r2SCAN with HSE06 band edges gives Sr3Al2P4 (space group No. 15) a Fermi-level limit for hole doping measured upward from the top of the valence band of -0.10 eV and a depth of the n-type pinning level below EC of -0.20 eV.